{"compound": "orthorhombic Bi3 O7 Sn1", "space_group": "C2221", "method": "DFT (r2SCAN)", "electron occupation of the 6s subshell per bismuth atom": 1.7, "band center ε_6s − E_VBM of occupied Bi states [eV]": -8.58, "electron occupation of the 6p subshell per bismuth atom": 1.3, "band center ε_6p − E_VBM of occupied Bi states [eV]": -4.17, "electron occupation of the 5s subshell per tin atom": 0.6, "band center ε_5s − E_VBM of occupied Sn states [eV]": -6.77}
{"compound": "Mg2Cu2Al3", "space_group": "C2/m", "method": "DFT (r2SCAN)", "electron occupation of the 3d subshell per copper atom": 9.7, "centroid of the occupied Cu 3d PDOS (EF = 0) [eV]": -4.13, "electron occupation of the 3p subshell per aluminum atom": 2.8, "centroid of the occupied Al 3p PDOS (EF = 0) [eV]": -3.64}
{"compound": "monoclinic Ni1 O6 Ru1 Sr1", "space_group": "C2", "method": "r²SCAN+U", "electron occupation of the 3d subshell per nickel atom": 7.9, "band center ε_3d − E_VBM of occupied Ni states [eV]": -4.38, "electron occupation of the 4d subshell per ruthenium atom": 5.4, "band center ε_4d − E_VBM of occupied Ru states [eV]": -4.97, "electron occupation of the 2p subshell per oxygen atom": 4.8, "band center ε_2p − E_VBM of occupied O states [eV]": -3.32}
{"compound": "monoclinic Cu1 Mn1 O6 Pt1", "space_group": "C2/c", "method": "r²SCAN+U", "electron occupation of the 3d subshell per copper atom": 9.1, "centroid of the occupied Cu 3d PDOS (EF = 0) [eV]": -3.95, "electron occupation of the 3d subshell per manganese atom": 4.8, "centroid of the occupied Mn 3d PDOS (EF = 0) [eV]": -4.40, "electron occupation of the 5d subshell per platinum atom": 7.3, "centroid of the occupied Pt 5d PDOS (EF = 0) [eV]": -4.78}
{"compound": "NbCrB4", "space_group": "P6/mmm", "method": "DFT (r2SCAN)", "electron occupation of the 4d subshell per niobium atom": 4.0, "centroid of the occupied Nb 4d PDOS (EF = 0) [eV]": -4.25, "electron occupation of the 3d subshell per chromium atom": 5.0, "centroid of the occupied Cr 3d PDOS (EF = 0) [eV]": -2.56, "electron occupation of the 2p subshell per boron atom": 2.5, "centroid of the occupied B 2p PDOS (EF = 0) [eV]": -5.78}
{"compound": "GdVO4", "space_group": "P4/nbm", "method": "DFT (r2SCAN)", "electron occupation of the 5d subshell per gadolinium atom": 1.1, "band center ε_5d − E_VBM of occupied Gd states [eV]": -3.21, "electron occupation of the 4f subshell per gadolinium atom": 7.1, "band center ε_4f − E_VBM of occupied Gd states [eV]": -2.61, "electron occupation of the 3d subshell per vanadium atom": 2.9, "band center ε_3d − E_VBM of occupied V states [eV]": -3.55}
{"compound": "monoclinic Fe2 La1 O6 Zn1", "space_group": "Pm", "method": "r²SCAN+U", "electron occupation of the 3d subshell per iron atom": 5.6, "band center ε_3d − E_VBM of occupied Fe states [eV]": -5.69, "electron occupation of the 2p subshell per oxygen atom": 5.0, "band center ε_2p − E_VBM of occupied O states [eV]": -2.73}
{"compound": "Au4In3Ga", "space_group": "P2/c", "method": "DFT (r2SCAN)", "electron occupation of the 4s subshell per gallium atom": 1.4, "centroid of the occupied Ga 4s PDOS (EF = 0) [eV]": -5.90, "electron occupation of the 4p subshell per gallium atom": 2.0, "centroid of the occupied Ga 4p PDOS (EF = 0) [eV]": -4.02}
{"compound": "La3PN", "space_group": "P21/m", "method": "r²SCAN+rVV10", "electron occupation of the 2p subshell per nitrogen atom": 3.8, "centroid of the occupied N 2p PDOS (EF = 0) [eV]": -2.82}
{"compound": "CaPdBi", "space_group": "Pnma", "method": "DFT (r2SCAN)", "electron occupation of the 4d subshell per palladium atom": 9.5, "centroid of the occupied Pd 4d PDOS (EF = 0) [eV]": -2.87, "electron occupation of the 6s subshell per bismuth atom": 1.8, "centroid of the occupied Bi 6s PDOS (EF = 0) [eV]": -11.25, "electron occupation of the 6p subshell per bismuth atom": 4.1, "centroid of the occupied Bi 6p PDOS (EF = 0) [eV]": -2.76}
{"compound": "trigonal Cr3 Nb6 O11", "space_group": "P-3m1", "method": "r²SCAN+U", "electron occupation of the 3d subshell per chromium atom": 4.3, "centroid of the occupied Cr 3d PDOS (EF = 0) [eV]": -3.18, "electron occupation of the 4d subshell per niobium atom": 3.4, "centroid of the occupied Nb 4d PDOS (EF = 0) [eV]": -3.68, "electron occupation of the 2p subshell per oxygen atom": 5.0, "centroid of the occupied O 2p PDOS (EF = 0) [eV]": -6.24}
{"compound": "hexagonal tin telluride (SnTe)", "space_group": "P63/mmc", "method": "r²SCAN+rVV10", "electron occupation of the 5s subshell per tin atom": 1.9, "centroid of the occupied Sn 5s PDOS (EF = 0) [eV]": -6.69, "electron occupation of the 5p subshell per tin atom": 1.9, "electron occupation of the 5s subshell per tellurium atom": 1.8, "centroid of the occupied Te 5s PDOS (EF = 0) [eV]": -11.77, "electron occupation of the 5p subshell per tellurium atom": 4.3}
{"compound": "orthorhombic Rh2 Se2 Y7", "space_group": "Imm2", "method": "DFT (r2SCAN)", "electron occupation of the 4d subshell per yttrium atom": 2.0, "centroid of the occupied Y 4d PDOS (EF = 0) [eV]": -1.89, "electron occupation of the 4d subshell per rhodium atom": 8.4, "centroid of the occupied Rh 4d PDOS (EF = 0) [eV]": -2.61, "electron occupation of the 4p subshell per selenium atom": 4.7, "centroid of the occupied Se 4p PDOS (EF = 0) [eV]": -4.58}
{"compound": "orthorhombic Co1 F3 Na1", "space_group": "Cmcm", "method": "r²SCAN+U", "electron occupation of the 3d subshell per cobalt atom": 7.1, "band center ε_3d − E_VBM of occupied Co states [eV]": -2.22, "electron occupation of the 2p subshell per fluorine atom": 5.8, "band center ε_2p − E_VBM of occupied F states [eV]": -3.87}
{"compound": "orthorhombic Cu1 Mg6 Si1", "space_group": "Amm2", "method": "DFT (r2SCAN)", "electron occupation of the 3d subshell per copper atom": 9.9, "centroid of the occupied Cu 3d PDOS (EF = 0) [eV]": -3.15, "electron occupation of the 3p subshell per silicon atom": 4.3, "centroid of the occupied Si 3p PDOS (EF = 0) [eV]": -2.81}
{"compound": "tetragonal As2 Nb1 Ti2", "space_group": "P4/mbm", "method": "DFT (r2SCAN)", "electron occupation of the 4p subshell per arsenic atom": 3.7, "centroid of the occupied As 4p PDOS (EF = 0) [eV]": -4.54}
{"compound": "triclinic B1 O9 P2 Pb1 Zn1", "space_group": "P-1", "method": "DFT (r2SCAN)", "electron occupation of the 2p subshell per boron atom": 1.0, "band center ε_2p − E_VBM of occupied B states [eV]": -6.52, "electron occupation of the 3p subshell per phosphorus atom": 1.1, "band center ε_3p − E_VBM of occupied P states [eV]": -5.42, "electron occupation of the 2p subshell per oxygen atom": 5.0, "band center ε_2p − E_VBM of occupied O states [eV]": -3.06}
{"compound": "Ti4GeSiC2", "space_group": "P-6m2", "method": "DFT (r2SCAN)", "electron occupation of the 3d subshell per titanium atom": 2.9, "centroid of the occupied Ti 3d PDOS (EF = 0) [eV]": -2.67, "electron occupation of the 4s subshell per germanium atom": 1.5, "centroid of the occupied Ge 4s PDOS (EF = 0) [eV]": -8.77, "electron occupation of the 4p subshell per germanium atom": 2.9, "centroid of the occupied Ge 4p PDOS (EF = 0) [eV]": -3.28}
{"compound": "ZrPt12In3", "space_group": "P4/mmm", "method": "DFT (r2SCAN)", "electron occupation of the 5p subshell per indium atom": 2.1, "centroid of the occupied In 5p PDOS (EF = 0) [eV]": -4.70}
{"compound": "monoclinic Co1 Ir1 O8 Rh2", "space_group": "P2/m", "method": "r²SCAN+U", "electron occupation of the 2p subshell per oxygen atom": 4.8, "centroid of the occupied O 2p PDOS (EF = 0) [eV]": -4.64}
{"compound": "orthorhombic Al2 Fe1 Ir2 Zn1 Zr3", "space_group": "Amm2", "method": "DFT (r2SCAN)", "electron occupation of the 4d subshell per zirconium atom": 3.1, "centroid of the occupied Zr 4d PDOS (EF = 0) [eV]": -2.57, "electron occupation of the 3d subshell per iron atom": 6.9, "centroid of the occupied Fe 3d PDOS (EF = 0) [eV]": -2.21, "electron occupation of the 5d subshell per iridium atom": 8.0, "centroid of the occupied Ir 5d PDOS (EF = 0) [eV]": -3.16}
{"compound": "orthorhombic Cr2 Mo1 O8", "space_group": "Cmm2", "method": "r²SCAN+U+rVV10", "electron occupation of the 3d subshell per chromium atom": 3.9, "band center ε_3d − E_VBM of occupied Cr states [eV]": -4.25, "electron occupation of the 4d subshell per molybdenum atom": 3.3, "band center ε_4d − E_VBM of occupied Mo states [eV]": -4.86, "electron occupation of the 2p subshell per oxygen atom": 4.7, "band center ε_2p − E_VBM of occupied O states [eV]": -3.44}
{"compound": "monoclinic C5H5N3OS", "space_group": "P21/c", "method": "r²SCAN+rVV10", "electron occupation of the 2p subshell per nitrogen atom": 3.4, "band center ε_2p − E_VBM of occupied N states [eV]": -4.49, "electron occupation of the 3p subshell per sulfur atom": 3.9, "band center ε_3p − E_VBM of occupied S states [eV]": -2.53}
{"compound": "C13H12Cl2FeN3O3", "space_group": "P-1", "method": "r²SCAN+rVV10", "electron occupation of the 2p subshell per carbon atom": 2.6, "band center ε_2p − E_VBM of occupied C states [eV]": -5.15, "electron occupation of the 2p subshell per oxygen atom": 4.7, "band center ε_2p − E_VBM of occupied O states [eV]": -3.62, "electron occupation of the 3p subshell per chlorine atom": 5.6, "band center ε_3p − E_VBM of occupied Cl states [eV]": -1.70}